Crystal & Space group & Functional & Magnetic moment [Bohr magnetons per atom] \\
\hline
orthorhombic PdAgGa₂ & Amm2 & r²SCAN & 0.00 \\
stannite-type copper magnesium tin sulfide & - & r2SCAN+rVV10 & 0.00 \\